EAM (force field) predicts that Fe₈CuNi₃ (P-3m1) has a polycrystalline shear modulus in the Voigt-Reuss-Hill approximation of 38.69 GPa, a VRH Young's modulus of 105.8 GPa, an elastic stiffness constant C11 of 234.1 GPa, an elastic stiffness constant C12 of 100.1 GPa, an elastic stiffness constant C13 of 67.99 GPa and an elastic stiffness constant C33 of 258.6 GPa.

GLLB-SC predicts that a two-dimensional crystal of SnPtS₂Se₂ (biaxially strained in plane by +1.2%) has an electron effective mass m* of 0.54 m_e.

DFT (r2SCAN) gives Mo₃ReS₄Se₄ (P3m1) (pressure: 4 GPa) a density of states N(E) averaged over approximately E_F ± 0.4 eV of 0.227 states/eV per atom, a spin polarization near the Fermi level of 4.02 % and a max. atomic spin moment m_s of 0.102 Bohr magnetons.

r²SCAN+D3(BJ) predicts that SiI₃ (C2/m) (remark: without LO-TO splitting) has a top zone-centre optical mode of 500 1/cm.